[TASK] gurimite (Ba₃V₂O₈): calculated excess of the least direct gap over the band gap in TASK = 0.14 eV
[r2SCANh] Sc6ReO12 in R-3 (remark: the magnetic order is undecided): largest atomic moment = 0.45 μB, magnetisation = 0.00 T, lead of parallel spins over the best other order = 0.0 meV per magnetic atom
[DFT-r2SCAN] ordered Mg₀.₂Hg₀.₈Te(001) surface in I-4m2: surface energy = 0.14 J/m2
[DFT-r2SCAN] Heusler-type Mn₃Si: bulk modulus = 194 GPa
[DFT-r2SCAN] CaNi₄O₆ (calcium nickel oxide) in Cmcm: bulk modulus = 182 GPa
[Meep, on r2SCAN] Mn3Al5 in P4/mmm: wire-grid extinction ratio at 193 nm = 15.1 dB, wire-grid transmittance at 193 nm = 31 %
[DFT-r2SCAN] orthorhombic LuAlO₃: shear modulus = 128 GPa, Young's modulus = 323 GPa
[r2SCANh] KNbS5 in P21/c: volume = 23.9 Å³/atom
[DFT-r2SCAN] NbCoGe (niobium cobalt germanide) in F-43m (remark: without LO-TO splitting): highest zone-center phonon frequency = 280 cm-1
[Meep, on r2SCAN+U with the gap of HSE06] CuTa2O6 in P42/mnm: wire-grid extinction ratio at 365 nm = 0.7 dB, wire-grid transmittance at 365 nm = 95 %
[DFT-r2SCAN] Hf₃O₃N₂ in Cmcm: lattice thermal conductivity in its best direction at 300 K by the Boltzmann equation in r2SCAN = 17.62 W/(m K)
[r2SCAN+U] Y₂MoO₆ (yttrium molybdenum oxide) in C2/c: shear modulus = 57 GPa, Young's modulus = 149 GPa